transition-state theory on r2SCAN+rVV10 (no better than guessing on published processes) gives the initial uptake of tricarbonyl(cycloheptatriene)molybdenum with no inhibitor on Mo(110) (clean) vs. a-Ta2O5 (4.7 OH nm⁻²) (p_precursor = 10 Pa) (remark: this method missed its lab check on sticking probabilities; first steps on ideal surfaces, not a film's selectivity; one patch of a glass that a learned potential made; the limits are for a further step that takes 1 s or no time; the slab has a lower form; this approach missed its lab check on selectivity; uptake on Mo(110) may be too high) a lower bound on the uptake rate on Mo(110) relative to that on Ta2O5 at 150 °C, as log10 of 0.0, a lower bound on the uptake rate on Mo(110) relative to that on Ta2O5 at 250 °C, as log10 of 4.9, a lower bound on the uptake rate on Mo(110) relative to that on Ta2O5 at 350 °C, as log10 of 5.0, an upper limit of log10 of the uptake rate on Mo(110) over that on Ta2O5 at 150 °C of 8.6, an upper limit of log10 of the uptake rate on Mo(110) over that on Ta2O5 at 250 °C of 8.9 and an upper limit of log10 of the uptake rate on Mo(110) over that on Ta2O5 at 350 °C of 8.6.